{"formula": "Li2MgGeO4", "sg": "Pmn21", "xc": "r²SCAN+SOC", "valence-band spin splitting [meV]": 0.00, "CB spin splitting [meV]": 0.00}
{"formula": "SrSi6N8", "sg": "Imm2", "xc": "r²SCAN+SOC", "valence-band spin splitting [meV]": 0.00, "CB spin splitting [meV]": 0.00}
{"formula": "NaAl(CN2)2", "sg": "Pbcn", "xc": "r²SCAN+SOC", "valence-band spin splitting [meV]": 0.00, "valence-band spin-splitting strength αv [eV Å]": 0.00, "CB spin splitting [meV]": 0.00, "CB spin-splitting coefficient α [eV Å]": 0.00}
{"formula": "xanthoconite Ag3AsS3", "xc": "r²SCAN+SOC", "valence-band spin splitting [meV]": 0.00, "valence-band spin-splitting strength αv [eV Å]": 0.00, "CB spin splitting [meV]": 0.00, "CB spin-splitting coefficient α [eV Å]": 0.00}
{"formula": "C14H18N4O4S2", "sg": "P-1", "xc": "r²SCAN+SOC", "valence-band spin splitting [meV]": 0.00, "valence-band spin-splitting strength αv [eV Å]": 0.00, "CB spin splitting [meV]": 0.00, "CB spin-splitting coefficient α [eV Å]": 0.00}
{"formula": "Ag2PdBr2Cl2", "sg": "Cmce", "xc": "r²SCAN+SOC", "valence-band spin splitting [meV]": 0.00, "valence-band spin-splitting strength αv [eV Å]": 0.00, "CB spin splitting [meV]": 0.00, "CB spin-splitting coefficient α [eV Å]": 0.00}
{"formula": "CaNbO2N", "sg": "P21/c", "xc": "r²SCAN+SOC", "valence-band spin splitting [meV]": 0.00, "valence-band spin-splitting strength αv [eV Å]": 0.00, "CB spin splitting [meV]": 0.00, "CB spin-splitting coefficient α [eV Å]": 0.00}
{"formula": "C10H14O2", "sg": "Cc", "xc": "r²SCAN+SOC", "valence-band spin splitting [meV]": 0.00, "CB spin splitting [meV]": 0.00}
{"formula": "Y2PoO2", "sg": "I4/mmm", "xc": "r²SCAN+SOC", "valence-band spin splitting [meV]": 0.00, "valence-band spin-splitting strength αv [eV Å]": 0.00, "CB spin splitting [meV]": 0.00, "CB spin-splitting coefficient α [eV Å]": 0.00}
{"formula": "C5H5N9O6", "sg": "P-1", "xc": "r²SCAN+SOC", "valence-band spin splitting [meV]": 0.00, "valence-band spin-splitting strength αv [eV Å]": 0.00, "CB spin splitting [meV]": 0.00, "CB spin-splitting coefficient α [eV Å]": 0.00}
{"formula": "Cd2(PO4)(OH)", "sg": "P-1", "xc": "r²SCAN+SOC", "valence-band spin splitting [meV]": 0.00, "valence-band spin-splitting strength αv [eV Å]": 0.00, "CB spin splitting [meV]": 0.00, "CB spin-splitting coefficient α [eV Å]": 0.00}
{"formula": "strontium lutetium oxide Sr3Lu4O9", "sg": "R32", "xc": "r²SCAN+SOC", "valence-band spin splitting [meV]": 0.00, "CB spin splitting [meV]": 0.00}
{"formula": "Li2PtTeO6", "sg": "Pnn2", "xc": "r²SCAN+SOC", "valence-band spin splitting [meV]": 34, "valence-band spin-splitting strength αv [eV Å]": 0.16, "CB spin splitting [meV]": 4, "CB spin-splitting coefficient α [eV Å]": 0.07}
{"formula": "cesium sodium tin fluoride CsNaSnF6", "sg": "Pbcn", "xc": "r²SCAN+SOC", "valence-band spin splitting [meV]": 0.00, "valence-band spin-splitting strength αv [eV Å]": 0.00, "CB spin splitting [meV]": 0.00, "CB spin-splitting coefficient α [eV Å]": 0.00}
{"formula": "C10H8Cl2O3", "sg": "Cc", "xc": "r²SCAN+SOC", "valence-band spin splitting [meV]": 0.00, "CB spin splitting [meV]": 0.00}
{"formula": "strontium lanthanum fluoride SrLa5F17", "sg": "P1", "xc": "r²SCAN+SOC", "valence-band spin splitting [meV]": 0.00, "valence-band spin-splitting strength αv [eV Å]": 0.06, "CB spin splitting [meV]": 14}
{"formula": "C15H15Cl5Cu5N3S3", "sg": "Cm", "xc": "r²SCAN+SOC", "valence-band spin splitting [meV]": 7, "CB spin splitting [meV]": 0.00}
{"formula": "KC3O4N3", "sg": "C2/m", "xc": "r²SCAN+SOC", "valence-band spin splitting [meV]": 0.00, "valence-band spin-splitting strength αv [eV Å]": 0.00, "CB spin splitting [meV]": 0.00, "CB spin-splitting coefficient α [eV Å]": 0.00}
{"formula": "Zn2(SeO4)(TeO3)", "sg": "P21", "xc": "r²SCAN+SOC", "valence-band spin splitting [meV]": 6, "valence-band spin-splitting strength αv [eV Å]": 0.09, "CB spin splitting [meV]": 23, "CB spin-splitting coefficient α [eV Å]": 0.23}
{"formula": "Mg3Mo2O8(OH)2", "sg": "P21/c", "xc": "r²SCAN+SOC", "valence-band spin splitting [meV]": 0.00, "valence-band spin-splitting strength αv [eV Å]": 0.00, "CB spin splitting [meV]": 0.00, "CB spin-splitting coefficient α [eV Å]": 0.00}
{"formula": "Ba5Re3O15Br", "sg": "P63cm", "xc": "r²SCAN+SOC", "valence-band spin splitting [meV]": 0.00, "CB spin splitting [meV]": 0.00}
{"formula": "Fr2BeH4", "sg": "Pnma", "xc": "r²SCAN+SOC", "valence-band spin splitting [meV]": 0.00, "valence-band spin-splitting strength αv [eV Å]": 0.00, "CB spin splitting [meV]": 0.00, "CB spin-splitting coefficient α [eV Å]": 0.00}
{"formula": "C10H6Cl6HgN2", "sg": "P-4b2", "xc": "r²SCAN+SOC", "valence-band spin splitting [meV]": 7, "CB spin splitting [meV]": 0.00}
{"formula": "barium aluminum telluride BaAl2Te4", "sg": "Cccm", "xc": "r²SCAN+SOC", "valence-band spin splitting [meV]": 0.00, "valence-band spin-splitting strength αv [eV Å]": 0.00, "CB spin splitting [meV]": 0.00, "CB spin-splitting coefficient α [eV Å]": 0.00}
{"formula": "barium silver antimonide BaAgSb", "sg": "P-6m2", "xc": "r²SCAN+SOC", "valence-band spin splitting [meV]": 0.00, "CB spin splitting [meV]": 0.00, "CB spin-splitting coefficient α [eV Å]": 0.05}
{"formula": "C12H10N2O4S", "sg": "P-1", "xc": "r²SCAN+SOC", "valence-band spin splitting [meV]": 0.00, "valence-band spin-splitting strength αv [eV Å]": 0.00, "CB spin splitting [meV]": 0.00, "CB spin-splitting coefficient α [eV Å]": 0.00}
{"formula": "BaB4O7", "sg": "Pmn21", "xc": "r²SCAN+SOC", "valence-band spin splitting [meV]": 12, "CB spin splitting [meV]": 8, "CB spin-splitting coefficient α [eV Å]": 0.08}
{"formula": "C9H18N2O2", "sg": "P-1", "xc": "r²SCAN+SOC", "valence-band spin splitting [meV]": 0.00, "valence-band spin-splitting strength αv [eV Å]": 0.00, "CB spin splitting [meV]": 0.00, "CB spin-splitting coefficient α [eV Å]": 0.00}
{"formula": "silver aluminum oxide AgAlO2", "sg": "Pna21", "xc": "r²SCAN+SOC", "valence-band spin splitting [meV]": 0.00, "CB spin splitting [meV]": 0.00}
{"formula": "lanthanum iridium selenide LaIrSe3", "sg": "Pnma", "xc": "r²SCAN+SOC", "valence-band spin splitting [meV]": 0.00, "valence-band spin-splitting strength αv [eV Å]": 0.00, "CB spin splitting [meV]": 0.00, "CB spin-splitting coefficient α [eV Å]": 0.00}
{"formula": "thallium lead zirconium selenide Tl2PbZrSe4", "sg": "C2/c", "xc": "r²SCAN+SOC", "valence-band spin splitting [meV]": 0.00, "valence-band spin-splitting strength αv [eV Å]": 0.00, "CB spin splitting [meV]": 0.00, "CB spin-splitting coefficient α [eV Å]": 0.00}
{"formula": "ordered Na1.5Li0.5PtO3", "sg": "C2/m", "xc": "r²SCAN+SOC", "valence-band spin splitting [meV]": 0.00, "valence-band spin-splitting strength αv [eV Å]": 0.00, "CB spin splitting [meV]": 0.00, "CB spin-splitting coefficient α [eV Å]": 0.00}